Benchmark for Ni3Sn-type Mg3Cd

Debye temperature. Calculations give 278 K with BEEF-vdW, 303 K with PBE0, 283 K with DFT-PBE, 312 K with DFT-HSE06, 297 K with DFT-PBEsol, 307 K with DFT (LDA), 299 K with MS2, 331 K with revPBE+D3, 282 K with vdW-DF3-opt2, 319 K with OFR2, 278 K with rVV10, 304 K with revTPSS, 318 K with DFT-r2SCAN and 291 K with vdW-DF-cx. Experiment gives 290 K (calorimetric, low-temperature limit).